Computed values

Calculations on a Hf–Hf defect pair (Hf_Si–Hf_Si) in α-quartz SiO2 (P3_221) (charge +1, spin 1/2, about C1 symmetry, nucleus: O with 2 Hf at 2.08 to 2.14 Å, with the most spin) with HSE yield a ¹⁷O isotropic hyperfine coupling constant of -41.6 MHz, an electron–nuclear dipolar coupling constant T for ¹⁷O (A∥ = A_iso + 2T) of -127 MHz, a ¹⁷O quadrupole coupling constant of -14.9 MHz, an asymmetry parameter η of 0.26, a net unpaired spin inside the atomic Voronoi polyhedron of 0.876 electrons and a l = 0 projected spin population in the atom's PAW sphere of 0.012 electrons.

Calculations on a substitutional Sr impurity at the Hf site (Sr_Hf) in orthorhombic HfO2 (Pca2_1) (charge -1, spin 1/2, about C1 symmetry, nucleus: O with 1 O at 2.07 Å and 4 Hf at 2.18 to 2.32 Å, 2.07 Å from the atom with the most spin) with HSE (remark: this charge is never the stable one; the electron may be partly the host's own) yield a ¹⁷O isotropic hyperfine coupling constant of -75.6 MHz, an electron–nuclear dipolar coupling constant T for ¹⁷O (A∥ = A_iso + 2T) of -58.5 MHz, a ¹⁷O quadrupole coupling constant of -5.46 MHz, an asymmetry parameter η of 0.30, a net unpaired spin inside the atomic Voronoi polyhedron of 0.353 electrons and a l = 0 projected spin population in the atom's PAW sphere of 0.011 electrons.

With LAK on r2SCAN geometries, we obtain for an O atom (bonded to 1 In, 1 Ga and 2 Zn at 1.96 to 2.32 Å) in non-crystalline In–Ga–Zn oxide with [In]:[Ga]:[Zn] = 3:2:1 (defect-free, quenched sample 3) (remark: such values missed their lab check; a learned potential made the glass) an electric quadrupole coupling constant C_Q of the O-17 nucleus of -1.43 MHz.

With LAK with a full core hole on r2SCAN geometries, we obtain for an O atom (neighbours In at 2.08 Å (which has 5 O), In at 2.10 Å (6 O), In at 2.24 Å (6 O); 2.49 Å from the defect) at an O vacancy (charge 0; the missing O was bonded to 4 In; nearest metals In at 1.9 Å, In at 2.1 Å, In at 2.2 Å, In at 2.6 Å and In at 3.6 Å) in In-Ga-O in the amorphous phase (In:Ga at. ratio 2:1) (1 eV broadening, energy scale calibrated to ZnO's measured peak) (remark: such values missed their lab check; a learned potential made the glass; it may ionize in a larger cell) an O K-edge onset energy (σ = 0.25 Mb) of 531.17 eV, an O K-edge XAS centroid (528–548 eV) of 538.24 eV, a X-ray absorption peak energy Ep (O K edge, 1st of 3 peaks) of 532.6 eV, an O K-edge XAS peak position (peak 2 of 3) of 535.5 eV and a position of the 3rd of 3 oxygen K-edge X-ray absorption peaks of 538.4 eV.